{"compound": "alpha-Al2O3", "space_group": "R-3c", "system": "interstitial Ta, in the lowest form on its migration path", "method": "r²SCAN", "remark": "a rival form or path lies close; not checked against measurements", "relaxation volume (charge +2, Fermi level at the valence band top) [Å³]": 23.9, "relaxation volume (charge +2, Fermi level at the conduction band bottom) [Å³]": 39.8}
{"compound": "tetragonal rutile SnO2", "system": "antimony-zinc pair (Sb_Sn–Zn_Sn), lowest-energy configuration for each charge state", "method": "HSEsol", "remark": "not checked against measurements", "relaxation volume (charge -1, Fermi level at the valence band top) [Å³]": -1.7, "relaxation volume (charge -1, Fermi level at the conduction band bottom) [Å³]": -10.2, "slope of the formation energy with tensile biaxial strain in the (001) plane (charge -1, Fermi level at the valence band top) [meV/%]": 9, "slope of the formation energy with tensile strain under uniaxial stress along [100] (charge -1, Fermi level at the valence band top) [meV/%]": 2}
{"compound": "Cu", "space_group": "Fm-3m", "system": "one bromine atom captured by a single vacancy, Br coordinated by 12 Cu", "method": "r²SCAN", "remark": "rough, from a coarse k-mesh", "relaxation volume [Å³]": 12.6}
{"compound": "hexagonal GeO2", "system": "sulfur at an interstitial site, in the lowest-energy configuration along its migration path", "method": "r²SCAN", "remark": "a rival form or path lies close; not checked against measurements", "relaxation volume (charge 0) [Å³]": 28.6}
{"compound": "diamond cubic Si", "space_group": "Fd-3m", "system": "Bi on Si's site next to interstitial Cl, in its lowest form at each charge", "method": "HSE06", "relaxation volume (charge 0) [Å³]": 32.5, "slope of the formation energy with tensile biaxial strain in the (001) plane (charge 0, minimum over orientations) [meV/%]": -261, "slope of the formation energy with tensile biaxial strain in the (001) plane (charge 0, maximum over orientations) [meV/%]": -228, "slope of the formation energy with tensile strain under uniaxial stress along [110] (charge 0, minimum over orientations) [meV/%]": -174, "slope of the formation energy with tensile strain under uniaxial stress along [110] (charge 0, maximum over orientations) [meV/%]": -65}
{"compound": "B1 ZrN", "system": "palladium incorporated on the zirconium sublattice", "method": "GGA-PBEsol", "remark": "not checked against measurements", "relaxation volume [Å³]": 2.3, "slope of the formation energy with tensile biaxial strain in the (001) plane (minimum over orientations) [meV/%]": -86, "slope of the formation energy with tensile biaxial strain in the (001) plane (maximum over orientations) [meV/%]": -52, "slope of the formation energy with tensile strain under uniaxial stress along [100] (minimum over orientations) [meV/%]": -36, "slope of the formation energy with tensile strain under uniaxial stress along [100] (maximum over orientations) [meV/%]": -8}
{"compound": "ZB GaAs", "system": "gallium-magnesium pair (Ga_As–Mg_Ga), lowest-energy configuration for each charge state", "method": "r²SCAN", "relaxation volume (charge -1, Fermi level at the valence band top) [Å³]": 10.7, "relaxation volume (charge -1, Fermi level at the conduction band bottom) [Å³]": -7.1, "slope of the formation energy with tensile biaxial strain in the (001) plane (charge -1, Fermi level at the valence band top) [meV/%]": -55, "slope of the formation energy with tensile strain under uniaxial stress along [110] (charge -1, Fermi level at the valence band top, minimum over orientations) [meV/%]": -65, "slope of the formation energy with tensile strain under uniaxial stress along [110] (charge -1, Fermi level at the valence band top, maximum over orientations) [meV/%]": 10}
{"compound": "CaF2", "space_group": "Fm-3m", "system": "interstitial Mg, in the lowest form on its migration path", "method": "r²SCAN", "remark": "a rival form or path lies close; an unsure charge correction; not checked against measurements", "relaxation volume (charge +2, Fermi level at the valence band top) [Å³]": 15.9, "relaxation volume (charge +2, Fermi level at the conduction band bottom) [Å³]": 37.4}
{"compound": "baddeleyite-type HfO2", "system": "sulfur-scandium pair (S_O–Sc_Hf), lowest-energy configuration for each charge state", "method": "DD-r²SCAN", "remark": "not checked against measurements", "relaxation volume (charge +1, Fermi level at the valence band top) [Å³]": 5.5, "relaxation volume (charge +1, Fermi level at the conduction band bottom) [Å³]": 6.7, "slope of the formation energy with tensile biaxial strain in the (001) plane (charge +1, Fermi level at the valence band top) [meV/%]": -207, "slope of the formation energy with tensile strain under uniaxial stress along [100] (charge +1, Fermi level at the valence band top) [meV/%]": -39}
{"compound": "wurtzite GaN", "space_group": "P63mc", "system": "Mn on Ga's site next to Zn on Ga's site, in its lowest form at each charge", "method": "DD-r²SCAN", "remark": "not checked against measurements", "relaxation volume (charge 0) [Å³]": 1.2, "slope of the formation energy with tensile biaxial strain in the (001) plane (charge 0) [meV/%]": -65, "slope of the formation energy with tensile strain under uniaxial stress along [100] (charge 0, minimum over orientations) [meV/%]": -60, "slope of the formation energy with tensile strain under uniaxial stress along [100] (charge 0, maximum over orientations) [meV/%]": -3}
{"compound": "diamond-cubic Ge", "system": "carbon-nitrogen pair (C_Ge–N_Ge), lowest-energy configuration for each charge state", "method": "DD-r²SCAN", "relaxation volume (charge 0) [Å³]": -35.7, "slope of the formation energy with tensile biaxial strain in the (001) plane (charge 0) [meV/%]": 214, "slope of the formation energy with tensile strain under uniaxial stress along [110] (charge 0, minimum over orientations) [meV/%]": 20, "slope of the formation energy with tensile strain under uniaxial stress along [110] (charge 0, maximum over orientations) [meV/%]": 189}
{"compound": "α-quartz SiO2", "space_group": "P3221", "system": "carbon-magnesium pair (C_O–Mg_Si), lowest-energy configuration for each charge state", "method": "r²SCAN", "remark": "depends on the cell's size; not checked against measurements", "relaxation volume (charge +1, Fermi level at the valence band top) [Å³]": -25.2, "relaxation volume (charge +1, Fermi level at the conduction band bottom) [Å³]": -10.3}
{"compound": "MgO", "space_group": "Fm-3m", "system": "Ti on Mg's site next to interstitial H, in its lowest form at each charge", "method": "r²SCAN", "remark": "not checked against measurements", "relaxation volume (charge -1, Fermi level at the valence band top) [Å³]": 12.6, "relaxation volume (charge -1, Fermi level at the conduction band bottom) [Å³]": 2.8}
{"compound": "zircon (ZrSiO4)", "system": "phosphorus-hydrogen pair (P_Si–H_i), lowest-energy configuration for each charge state", "method": "r²SCAN", "remark": "not checked against measurements", "relaxation volume (charge -2, Fermi level at the valence band top) [Å³]": 8.3, "relaxation volume (charge -2, Fermi level at the conduction band bottom) [Å³]": -0.5, "slope of the formation energy with tensile biaxial strain in the (001) plane (charge -2, Fermi level at the valence band top) [meV/%]": -21, "slope of the formation energy with tensile strain under uniaxial stress along [100] (charge -2, Fermi level at the valence band top, minimum over orientations) [meV/%]": -22, "slope of the formation energy with tensile strain under uniaxial stress along [100] (charge -2, Fermi level at the valence band top, maximum over orientations) [meV/%]": 2}
{"compound": "HfZrO4", "space_group": "Pc", "system": "Ta on Hf's site next to interstitial O, an ordered alloy, in its lowest form at each charge", "method": "r²SCAN", "remark": "not checked against measurements", "relaxation volume (charge -1, Fermi level at the valence band top) [Å³]": 2.2, "relaxation volume (charge -1, Fermi level at the conduction band bottom) [Å³]": 0.1, "slope of the formation energy with tensile biaxial strain in the (001) plane (charge -1, Fermi level at the valence band top) [meV/%]": 103, "slope of the formation energy with tensile strain under uniaxial stress along [100] (charge -1, Fermi level at the valence band top) [meV/%]": 51}
{"compound": "rhombohedral LaAlO3", "space_group": "R-3c", "system": "argon at an interstitial site, in the lowest-energy configuration along its migration path", "method": "HSE06", "remark": "rough, as the host's stress is far from linear; a rival form or path lies close; not checked against measurements", "relaxation volume (charge 0) [Å³]": 28.3}
{"compound": "Al2Ca", "space_group": "Fd-3m", "system": "rearranged defect that started as C on the Ca site", "method": "r²SCAN", "remark": "a host atom left its site as it relaxed", "relaxation volume (192-site supercell) [Å³]": -11.3, "distance from the defect atom to the nearest Al atom [Å]": 2.00, "distance from the C defect atom to the center of the site where it began [Å]": 1.65, "Bader charge of the C defect atom [e]": -3.04}
{"compound": "C", "space_group": "Fd-3m", "system": "interstitial carbon atom at a pure-edge Lomer dislocation, Burgers vector 1/2⟨110⟩, line along ⟨110⟩, glide plane (001), core structure: 5/7 ring, one defect per 10.1 Å of line", "method": "r²SCAN", "remark": "the crystal between the cell's cores is strongly sheared", "relaxation volume (in the bulk, charge 0) [Å³]": 10.9}
{"compound": "Ag", "space_group": "Fm-3m", "system": "v_Ag migration, diffusion of the material's own atoms", "method": "r²SCAN", "relaxation volume (in the lowest state) [Å³]": -5.6, "relaxation volume (at the transition state) [Å³]": -2.4}
{"compound": "4H-SiC", "system": "carbon–silicon divacancy (v_C–v_Si), lowest-energy configuration for each charge state", "method": "HSE06", "remark": "the spin is unsure; not checked against measurements", "relaxation volume (charge +1, Fermi level at the valence band top) [Å³]": 0.5, "relaxation volume (charge +1, Fermi level at the conduction band bottom) [Å³]": 0.8, "slope of the formation energy with tensile biaxial strain in the (001) plane (charge +1, Fermi level at the valence band top) [meV/%]": 42, "slope of the formation energy with tensile strain under uniaxial stress along [100] (charge +1, Fermi level at the valence band top, minimum over orientations) [meV/%]": -3, "slope of the formation energy with tensile strain under uniaxial stress along [100] (charge +1, Fermi level at the valence band top, maximum over orientations) [meV/%]": 26}
{"compound": "monoclinic ZrO2", "space_group": "P21/c", "system": "Ga on Zr's site next to Nb on Zr's site, in its lowest form at each charge", "method": "DD-r²SCAN", "remark": "the pair may not be bound; not checked against measurements", "relaxation volume (charge -2, Fermi level at the valence band top) [Å³]": 1.2, "relaxation volume (charge -2, Fermi level at the conduction band bottom) [Å³]": 0.6}
{"compound": "Ni2Al3", "space_group": "P-3m1", "system": "off-center substitutional H at the Al site, 2d Wyckoff site of Al", "method": "r²SCAN", "relaxation volume (180-site supercell) [Å³]": -2.6, "Bader charge of the H defect atom [e]": -0.38}
{"compound": "BN", "space_group": "F-43m", "system": "interstitial Pt, in the lowest form on its migration path", "method": "r²SCAN", "remark": "not checked against measurements", "relaxation volume (charge 0) [Å³]": 24.5}
{"compound": "Au", "space_group": "Fm-3m", "system": "interstitial Cl, most stable site, Cl next to 4 Au", "method": "r²SCAN", "remark": "rough, from a coarse k-mesh", "relaxation volume [Å³]": 32.8}